DFT results

Calculations on VMgBr6 (space group R-3) with PBEsol yield a magnetic moment per atom of 0.12 μB per atom.

With HSE06+D3(BJ), we obtain for C6Al2Cl10N2S4 (space group P-1) (1.5 GPa) (remark: doubtful) an average electron effective mass of 1.98 m₀.

With HSE03, we obtain for BSiAsN4 (space group R3) a theoretical bandgap of 5.14 eV.

Calculations on AgNiRhIr (space group Cmm2) with PBEsol yield a formation enthalpy of 0.31 eV atom⁻¹.

With PBEsol, we obtain for Cr2NiSn3 (space group Cmmm) (remark: doubtful) an electron spin polarization in an energy window around E_F of -11.35 %.

With HSE06, we obtain for MoNb2O8 (space group C2/m) (at the lattice parameters of V2MoO8) a theoretical minimum direct band gap of 1.810 eV.

With rVV10, we obtain for C12H12Br4CuN2 (space group P-1) a formation enthalpy of -0.23 eV atom⁻¹.

Calculations on Zr2PtNiGe2 (space group R3m) with HSE06 yield a theoretical minimum direct band gap of 1.698 eV and a hole effective mass m_h* harmonically averaged over directions of 0.502 m₀.